Within HSE06+D3(BJ), Ti2ZrS3Se3 [P3m1] (at 2 GPa) is found to have a theoretical band gap of 0.00 eV.

Within DFT-HSE06, TaSnSe2 [P-6m2] (-2.25% uniaxial deformation along [1-100]) is found to have a density of states within about 0.2 eV of the Fermi level of 0.301 states/eV per atom, a mean Fermi velocity of 5.734 10⁵ m/s, an energy relative to the unstrained cell of 5.466 meV/atom and a uniaxial stress, positive in tension of -3.356 GPa.